Compound & Case & Method & Remark & Result \\
\hline
amorphous indium gallium zinc oxide with an atomic ratio of In:Ga:Zn = 3:1:2 & In atom (bonded to 5 O at 2.05 to 2.45 Å), defect-free, quenched sample 7 & LAK on r2SCAN geometries & such values missed their lab check, which had only other elements; a learned potential made the glass & QCC C_Q for In-115 -317 MHz \\
a-InGaZnO4 & In atom (bonded to 6 O; 3.88 Å from the defect) at an O vacancy (charge +2; the missing O was bonded to 2 Ga and 1 Zn; nearest metals Zn at 1.9 Å, Ga at 2.1 Å, Ga at 2.7 Å, In at 3.6 Å and Ga at 3.8 Å) & LAK on r2SCAN geometries & such values missed their lab check, which had only other elements; a learned potential made the glass; includes a lasting rearrangement of the glass & QCC C_Q for In-115 225 MHz \\
amorphous indium gallium zinc oxide with an atomic ratio of In:Ga:Zn = 2:1:1 & In atom (bonded to 5 O; 3.72 Å from the defect) at an O vacancy (charge 0; the missing O was bonded to 2 In and 1 Ga; nearest metals Ga at 1.6 Å, In at 1.9 Å, In at 2.6 Å, Zn at 2.7 Å and Zn at 2.9 Å) & r²SCAN & such values missed their lab check, which had only other elements; a learned potential made the glass & QCC C_Q for In-115 -265 MHz; quadrupolar asymmetry parameter η_Q 0.39 \\
amorphous indium gallium zinc oxide with an atomic ratio of In:Ga:Zn = 1:1:4 & In atom (bonded to 6 O at 2.16 to 2.36 Å), defect-free, quenched sample 4 & HSE06 on r2SCAN geometries & such values missed their lab check, which had only other elements; a learned potential made the glass & QCC C_Q for In-115 195 MHz \\
amorphous indium gallium zinc oxide with an atomic ratio of In:Ga:Zn = 1:1:2 & In atom (bonded to 5 O; 3.59 Å from the defect) at interstitial H (charge -1; as a hydroxyl; nearest metals Zn at 2.3 Å, Zn at 2.5 Å, Zn at 2.6 Å, In at 2.9 Å and Zn at 2.9 Å) & r²SCAN & such values missed their lab check, which had only other elements; a learned potential made the glass; it may ionize in a larger cell; metals trap two of the electrons, and in HSE06 such forms are almost never as stable as charge +1; includes a lasting rearrangement of the glass & QCC C_Q for In-115 235 MHz; quadrupolar asymmetry parameter η_Q 0.28 \\
amorphous In2O3 & In atom (bonded to 6 O at 2.03 to 2.36 Å), defect-free, quenched sample 2 & LAK on r2SCAN geometries & such values missed their lab check, which had only other elements; a learned potential made the glass & QCC C_Q for In-115 175 MHz \\
amorphous In-Ga-Zn oxide (In:Ga:Zn = 4:2:3) & In atom (bonded to 5 O; 3.15 Å from the defect) at an O vacancy holding one H (charge +1; as H on metal; the missing O was bonded to 2 In and 1 Ga; nearest metals Ga at 1.6 Å, In at 2.1 Å, In at 2.9 Å, In at 3.1 Å and Ga at 3.2 Å) & r²SCAN & such values missed their lab check, which had only other elements; a learned potential made the glass & QCC C_Q for In-115 200 MHz; quadrupolar asymmetry parameter η_Q 0.14 \\
amorphous In-Ga-Zn oxide (In:Ga:Zn = 10:1:1) & In atom (bonded to 5 O at 2.11 to 2.21 Å), defect-free, quenched sample 4 & r2SCAN with semicore states & such values missed their lab check, which had only other elements; a learned potential made the glass; the sign means little, as η is near 1 & QCC C_Q for In-115 270 MHz \\
amorphous In-Ga-Zn oxide (In:Ga:Zn = 5:1:3) & In atom (bonded to 6 O; 3.88 Å from the defect) at an O vacancy (charge +2; the missing O was bonded to 2 In and 1 Zn; nearest metals Zn at 2.2 Å, In at 2.3 Å, In at 2.7 Å, Zn at 3.2 Å and In at 3.3 Å) & LAK on r2SCAN geometries & such values missed their lab check, which had only other elements; a learned potential made the glass & QCC C_Q for In-115 221 MHz \\
amorphous indium gallium zinc oxide with an atomic ratio of In:Ga:Zn = 4:1:1 & In atom (bonded to 6 O; 3.27 Å from the defect) at interstitial H (charge +1; as a hydroxyl; nearest metals Ga at 2.5 Å, In at 2.5 Å, In at 2.5 Å, Zn at 2.7 Å and In at 3.3 Å) & LAK on r2SCAN geometries & such values missed their lab check, which had only other elements; a learned potential made the glass & QCC C_Q for In-115 -137 MHz \\
amorphous In-Zn oxide (In:Zn = 1:2) & In atom (bonded to 6 O; 3.66 Å from the defect) at an O vacancy (charge 0; the missing O was bonded to 2 In and 2 Zn; nearest metals Zn at 1.7 Å, In at 1.8 Å, In at 2.1 Å, Zn at 2.9 Å and Zn at 3.5 Å) & HSE06 on r2SCAN geometries & such values missed their lab check, which had only other elements; a learned potential made the glass; it may ionize in a larger cell & QCC C_Q for In-115 287 MHz \\
amorphous In-Ga oxide (In:Ga = 3:1) & In atom (bonded to 5 O; to 6 O without the defect; 3.80 Å from the defect) at an O vacancy holding two H (charge +2; as one H on metal and a hydroxyl; the missing O was bonded to 1 In and 2 Ga; nearest metals In at 1.8 Å, Ga at 1.8 Å, Ga at 2.7 Å, Ga at 2.9 Å and Ga at 3.5 Å) & LAK on r2SCAN geometries & such values missed their lab check, which had only other elements; a learned potential made the glass & QCC C_Q for In-115 344 MHz \\
amorphous In-Ga oxide (In:Ga = 1:2) & In atom (bonded to 5 O; 2.75 Å from the defect) at interstitial H (charge -1; as H on metal; nearest metals Ga at 1.5 Å, Ga at 2.1 Å, In at 2.8 Å, Ga at 2.8 Å and In at 2.9 Å) & HSE06 on r2SCAN geometries & such values missed their lab check, which had only other elements; a learned potential made the glass; usually not the lowest form at this charge & QCC C_Q for In-115 -141 MHz \\
a-InZnO (In:Zn = 1:1) & In atom (bonded to 6 O; 3.93 Å from the defect) at interstitial H (charge -1; as H on metal; nearest metals Zn at 1.7 Å, In at 1.8 Å, Zn at 2.5 Å, In at 2.8 Å and Zn at 3.3 Å) & LAK on r2SCAN geometries & such values missed their lab check, which had only other elements; a learned potential made the glass; usually not the lowest form at this charge & QCC C_Q for In-115 173 MHz \\
amorphous indium gallium zinc oxide with an atomic ratio of In:Ga:Zn = 1:4:1 & In atom (bonded to 5 O; to 6 O without the defect; 3.35 Å from the defect) at interstitial H (charge +1; as a hydroxyl; nearest metals Ga at 2.5 Å, Zn at 2.5 Å, In at 3.0 Å, Ga at 3.4 Å and In at 3.4 Å) & LAK on r2SCAN geometries & such values missed their lab check, which had only other elements; a learned potential made the glass & QCC C_Q for In-115 338 MHz \\
a-InGaO (In:Ga = 1:5) & In atom (bonded to 6 O; 3.91 Å from the defect) at an O vacancy (charge 0; the missing O was bonded to 3 Ga; nearest metals Ga at 1.5 Å, Ga at 1.6 Å, Ga at 2.2 Å, Ga at 3.5 Å and Ga at 3.9 Å) & r²SCAN & such values missed their lab check, which had only other elements; a learned potential made the glass & QCC C_Q for In-115 131 MHz; quadrupolar asymmetry parameter η_Q 0.36 \\
amorphous indium gallium zinc oxide with an atomic ratio of In:Ga:Zn = 2:2:1 & In atom (bonded to 5 O; 2.60 Å from the defect) at interstitial H (charge +1; as a hydroxyl; nearest metals In at 2.4 Å, In at 2.6 Å, Ga at 2.7 Å, In at 3.1 Å and In at 3.3 Å) & r²SCAN & such values missed their lab check, which had only other elements; a learned potential made the glass; includes a lasting rearrangement of the glass & QCC C_Q for In-115 225 MHz; quadrupolar asymmetry parameter η_Q 0.56 \\
amorphous indium gallium zinc oxide with an atomic ratio of In:Ga:Zn = 3:2:1 & In atom (bonded to 6 O; 3.79 Å from the defect) at an O vacancy holding one H (charge -1; as H on metal; the missing O was bonded to 2 In and 2 Ga; nearest metals In at 2.0 Å, In at 2.3 Å, Ga at 2.3 Å, Ga at 2.3 Å and In at 2.9 Å) & HSE06 on r2SCAN geometries & such values missed their lab check, which had only other elements; a learned potential made the glass; it may ionize in a larger cell; metals trap two of the electrons, and in HSE06 such forms are almost never as stable as charge +1 & QCC C_Q for In-115 225 MHz \\
a-InGaO (In:Ga = 1:1) & In atom (with a share of the trapped electrons; neighbours O at 2.14, 2.17, 2.20 and 2.32 Å; nearest metal In at 3.04 Å; 5.16 Å from the defect) at interstitial H (charge -1; as a hydroxyl; nearest metals In at 2.4 Å, Ga at 2.5 Å, In at 2.5 Å, In at 2.7 Å and Ga at 3.0 Å) & HSE06 on r2SCAN geometries & such values missed their lab check, which had only other elements; a learned potential made the glass; metals trap two of the electrons, and in HSE06 such forms are almost never as stable as charge +1; includes a lasting rearrangement of the glass & QCC C_Q for In-115 355 MHz; quadrupolar asymmetry parameter η_Q 0.19 \\
amorphous indium gallium zinc oxide with an atomic ratio of In:Ga:Zn = 5:1:6 & In atom (bonded to 6 O; 4.00 Å from the defect) at an O vacancy holding one H (charge +1; as H on metal; the missing O was bonded to 2 In and 2 Zn; nearest metals Zn at 2.0 Å, In at 2.3 Å, Zn at 2.4 Å, In at 2.5 Å and Zn at 2.9 Å) & LAK on r2SCAN geometries & such values missed their lab check, which had only other elements; a learned potential made the glass & QCC C_Q for In-115 -153 MHz \\
amorphous In-Zn oxide (In:Zn = 5:1) & In atom (bonded to 5 O and 1 H; to 6 O without the defect; 1.99 Å from the defect) at an O vacancy holding one H (charge +1; as H on metal; the missing O was bonded to 4 In and 1 Zn; nearest metals Zn at 1.9 Å, In at 2.4 Å, In at 2.6 Å, In at 2.8 Å and In at 2.8 Å) & LAK on r2SCAN geometries & such values missed their lab check, which had only other elements; a learned potential made the glass & QCC C_Q for In-115 200 MHz \\
a-InZnO (In:Zn = 1:5) & In atom (bonded to 5 O at 2.08 to 2.30 Å), defect-free, quenched sample 1 & r²SCAN & such values missed their lab check, which had only other elements; a learned potential made the glass & QCC C_Q for In-115 112 MHz; quadrupolar asymmetry parameter η_Q 0.89 \\
amorphous indium gallium zinc oxide with an atomic ratio of In:Ga:Zn = 3:1:1 & In atom (bonded to 5 O; 2.97 Å from the defect) at an O vacancy holding one H (charge +1; as H on metal; the missing O was bonded to 1 In and 3 Zn; nearest metals Zn at 2.0 Å, Zn at 2.1 Å, Zn at 2.4 Å, In at 2.5 Å and In at 3.0 Å) & LAK on r2SCAN geometries & such values missed their lab check, which had only other elements; a learned potential made the glass & QCC C_Q for In-115 -169 MHz \\
amorphous In-Ga-Zn oxide (In:Ga:Zn = 1:3:2) & In atom (bonded to 6 O at 2.09 to 2.32 Å), defect-free, quenched sample 3 & LAK on r2SCAN geometries & such values missed their lab check, which had only other elements; a learned potential made the glass & QCC C_Q for In-115 -142 MHz \\